Q: What does DD-PBE0 on r2SCAN+rVV10 geometries give for PbTiO3 perovskite (Cm-symmetry film with 0% equibiaxial strain in the (111) plane) (remark: not checked against measurements)?
A: The computed band gap is 2.7 eV.

Q: What does HSE06 on r2SCAN+rVV10 geometries give for non-polar orthorhombic (Pbcn) HfO2 with Sc on 6.25% of the cation sites and Mo on 3.12% of the cation sites (stress-free, one quasi-random Hf29Sc2MoO64 cell) (remark: not checked against measurements)?
A: The computed band gap (counting any defect levels) is 3.6 eV.

Task: estimate the r2SCAN+rVV10 result for ZrSSe on GaSe with the S plane at the interface (S-Zr-Se upward), AbbA BaC stacking (site letters run upward, cations lowercase and anions uppercase, layers constrained to equal in-plane lattice constants) (remark: not checked against measurements).
Answer: computed band gap 0.9 eV

Q: What does HSE06 on r2SCAN+rVV10 geometries give for wurtzite GaN co-doped with Mg (8.33% of cation sites) and Si (8.33% of cation sites) ((0001) film, biaxial strain ε = 0%, one quasi-random cation arrangement in a Ga40Mg4Si4N48 cell) (remark: this method missed its lab check)?
A: The computed band gap (counting any defect levels) is 3.1 eV.

Q: What does r2SCAN give for Be/Si co-substituted GaN in the layered hexagonal phase, kept flat, with cation-site fractions of 25% and 25%, respectively (relaxed lattice parameters and positions (zero stress), one Ga24Be12Si12N48 SQS, no configurational averaging) (remark: the same calculation in HSE06 missed its lab check)?
A: The computed band gap (counting any defect levels) is 1.8 eV.

Q: What does DD-PBE0 on r2SCAN+rVV10 geometries give for a perovskite cell of 8 BaTiO3 units with co-substitution of 1 Ti by Ta and 1 O by N (minimum-energy configuration among those examined, no residual stress, sp. gr. Cm) (remark: not checked against measurements)?
A: The computed band gap is 3.2 eV.

Task: estimate the HSE06 on r2SCAN+rVV10 geometries result for polar orthorhombic (Pca21) HfO2 with Y on 6.25% of the cation sites and Nb on 6.25% of the cation sites ((001) film at 0% biaxial strain, one quasi-random Hf28Y2Nb2O64 cell, uniform polarization reversal through the tetragonal structure).
Answer: computed band gap (at the transition state) 4.8 eV

Task: estimate the HSE06 on r2SCAN+rVV10 geometries result for wurtzite GaN co-doped with Ca (33.3% of cation sites) and Nb (16.7% of cation sites) (zero external stress, single Ga24Ca16Nb8N48 SQS cell, lowest-lying free (unconstrained) switching path found, 48-f.u. cell).
Answer: computed band gap (at the transition state) 2.1 eV